r²SCAN run on Pd-In-Sn compound Pd6In3Sn5 [Cm, #8] finished: formation energy = -0.4 eV per atom
PET-MAD-S 1.6 (machine-learned potential) run on YSi2 [P6/mmm], Al substituting for Si, 1 in 24 finished: substitution energy = -0.2 eV
HSE06 run on Fe3Al2Ge (iron aluminum germanide) [P6_3/mmc, #194], (10-10) facet, 8.4 Å thick film finished: magnetic moment = 1.3 μB per atom
GGA-PBEsol run on Hf3Ta4C7 (hafnium tantalum carbide) [Cm, #8], B-for-C substitution (site 6 of 7), 1 out of 21 finished: substitution energy = 0.5 eV
r²SCAN run on 4H hexagonal silver, substitutional Na (site 1 of 2), 1 out of 36 finished: density of states within about 0.4 eV of the Fermi level = 0.265 states/eV per atom
r2SCAN+rVV10 run on HgCd4S4Te [Cm, #8], (010) facet, 8.4 Å thick film finished: ionization energy = 5.9 eV
r²SCAN run on Y-Zr-Pt compound YZr2Pt9 [P4/mmm, #123] finished: lattice constant a = 4.047 Å, lattice constant c = 12.13 Å
r²SCAN run on iron dititanate [Cmcm, #63] finished: largest spin moment on one atom = 3.545 μB